{"compound": "wurtzite gallium nitride", "space_group": "P6₃mc", "system": "complex formed by an As-on-N substitution and a N self-interstitial (As_N–Nᵢ), net spin moment: 0 μB for charge +3, 1 μB for charge +2", "method": "HISS", "remark": "it has rearranged away from the named sites; one charge is never the lowest (negative U); one vibration describes it poorly; from an extrapolated curve; such barriers missed their lab check, and real ones can be far lower", "classical e⁻ capture barrier (CCD curve crossing, q_initial = +3) [eV]": 0.00, "Marcus electron-capture barrier, q = +3 [eV]": 0.00, "ΔE_b for h⁺ capture (Marcus), initial charge state +2 [eV]": 0.00}
{"compound": "diamond (carbon)", "system": "complex formed by O at a substitutional site and a C vacancy (O_C–V_C), net spin moment: 1 μB for charge +1, 2 μB for charge 0", "method": "r²SCAN", "remark": "may be a broken-symmetry spin state; from an extrapolated curve; such barriers missed their lab check, and real ones can be far lower", "classical hole-capture energy barrier from the crossing of the configuration-coordinate curves, initial charge 0 [eV]": 2.16}